Simulation summary

We ran PBE+D3(BJ) on 2H-stannic sulfide ((0001) biaxial strain, ε = -0.5%) and found that its E_strain is 0.574 meV per atom and its mean in-plane stress σ∥ (positive = tensile) is -0.739 GPa.
When a 2D slab of Hf2SSe2Te (biaxial strain ε∥ = +1.6%) is calculated with PBEsol, the E_strain is 4.453 meV per atom and the mean normal membrane stress (tension positive) is 1.156 N/m.
When HfMoN2 in P-6m2, hexagonal ((0001) biaxial strain, ε = +2%) is calculated with PET-MAD-S 1.6 (machine-learned potential), the E_strain is 14.10 meV per atom and the mean in-plane stress σ∥ (positive = tensile) is 10.32 GPa.
We ran PET-MAD-S 1.6+D3(BJ) (machine-learned potential) on MgBrI in P3m1, trigonal (+1.6% strain along [11-20], no Poisson relaxation) and found that its E_strain is 1.283 meV per atom and its σ (uniaxial, tension positive) is 0.835 GPa.
When CaZn2Cu3 in Cmmm (+3% uniaxial strain along [100]) is calculated with PBEsol (remark: doubtful), the E_strain is 3.439 meV per atom.
When Cs4SnS4 in P-43m, cubic (uniaxial strain ε = +0.75% along [110]) is calculated with PBE, the E_strain is 0.061 meV per atom and the σ (uniaxial, tension positive) is 0.087 GPa.
When HfTi3Si4 in Pm (+2.25% shear strain between [100] and [010]) is calculated with MACE-MPA-0 (machine-learned potential), the E_strain is 3.452 meV per atom and the shear stress is 3.195 GPa.
When SrAg4AsSb in R3m, rhombohedral (-2.4% strain along [0001], no Poisson relaxation) is calculated with PET-OMAD-S (machine-learned potential), the E_strain is 3.305 meV per atom and the σ (uniaxial, tension positive) is -2.136 GPa.
When In3P2As in Pmm2 (+2% biaxial strain in the (001) plane, other dimensions held) is calculated with PET-OMat-S+D3(BJ) (machine-learned potential), the E_strain is 8.408 meV per atom and the mean in-plane stress σ∥ (positive = tensile) is 2.420 GPa.
We ran PBE on TiGeSi2N4O2 in P1 (-1% uniaxial strain along [010]) and found that its E_strain is 0.650 meV per atom and its σ (uniaxial, tension positive) is -1.459 GPa.
We ran PBEsol on ZrRuGe2Si2 in C2 (-2% uniaxial strain along [010]) and found that its E_strain is 2.528 meV per atom and its σ (uniaxial, tension positive) is -2.904 GPa.
When CSi5 in P-6m2, hexagonal (ε_biax = +1% in the (0001) plane, all other strains zero) is calculated with SevenNet-0 (machine-learned potential), the E_strain is 1.891 meV per atom and the mean in-plane stress σ∥ (positive = tensile) is 1.816 GPa.